Simulation summary

a threefold-coordinated Ga atom with one dangling bond and three N neighbours, near the interface between Si₃N₄ and the polar faces of GaN (0.6 Å deep in GaN, interface 1, Ga-face (0001) GaN/Si₃N₄) was studied in HSE (remark: one site in one model; this method failed its lab check on Si and SiC), where its vertical level above valence band of GaN (charge +1 to 0) equals 3.64 eV, its relaxation energy after the vertical transition (charge +1 to 0) equals 1.08 eV, its vertical level above valence band of GaN (charge 0 to +1) equals 1.43 eV, its relaxation energy after the vertical transition (charge 0 to +1) equals 1.13 eV and its mass-weighted displacement ΔQ between the charge states (+1/0) equals 4.0 amu^½ Å.
Within HSE, an N vacancy near the interface of pseudomorphic Al0.25Ga0.75N on GaN(0001) (1.6 Å into the Al0.25Ga0.75N from interface 2, the N face, (000-1), of GaN against Al0.25Ga0.75N, at a site bonded to 1 Al + 3 Ga) (remark: one site in one model; one charge is only metastable; this method missed its lab check) is found to have a vertical level above valence band of GaN (charge 0 to -1) of 3.89 eV, a relaxation energy after the vertical transition (charge 0 to -1) of 0.61 eV, a vertical level above valence band of GaN (charge -1 to 0) of 2.50 eV, a relaxation energy after the vertical transition (charge -1 to 0) of 0.78 eV and a mass-weighted displacement ΔQ between the charge states (0/-1) of 2.8 amu^½ Å.
Within HSE, V_N defect in the interface region of Al₂O₃ on GaN(0001) (GaN (000-1) N-face against Al₂O₃, interface 2, 6.2 Å into GaN, site bonded to 4 Ga) (remark: one site in one model; a metastable level; this method missed its lab check) is found to have a vertical level above valence band of GaN (charge +2 to +1) of 1.30 eV, a relaxation energy after the vertical transition (charge +2 to +1) of 0.95 eV, a vertical level above valence band of GaN (charge +1 to +2) of -0.49 eV, a relaxation energy after the vertical transition (charge +1 to +2) of 0.84 eV and a mass-weighted displacement ΔQ between the charge states (+2/+1) of 3.6 amu^½ Å.
a threefold-coordinated N with a dangling bond (bonded to three Ga) near the SiO₂/GaN(1-100) interface (depth in GaN = 0.9 Å, relative to interface 2) was studied in HSE (remark: one site in one model; this method failed its lab check on Si and SiC), where its vertical level above valence band of GaN (charge 0 to -1) equals 2.27 eV, its relaxation energy after the vertical transition (charge 0 to -1) equals 0.80 eV, its vertical level above valence band of GaN (charge -1 to 0) equals 0.70 eV, its relaxation energy after the vertical transition (charge -1 to 0) equals 0.76 eV and its mass-weighted displacement ΔQ between the charge states (0/-1) equals 2.1 amu^½ Å.
Within HSE, gallium vacancy near the heterointerface of pseudomorphic Al₀.₅Ga₀.₅N grown on GaN(0001) (GaN (000-1) N-face against Al₀.₅Ga₀.₅N, interface 2, 6.0 Å into Al₀.₅Ga₀.₅N, site bonded to 4 N) (remark: one site in one model; a metastable level; the defect moves or rebonds away from this site; a broken-symmetry spin state; this method missed its lab check; includes rebonding) is found to have a vertical level above valence band of GaN (charge +2 to +1) of 2.67 eV, a relaxation energy after the vertical transition (charge +2 to +1) of 2.51 eV and a mass-weighted displacement ΔQ between the charge states (+2/+1) of 10.6 amu^½ Å.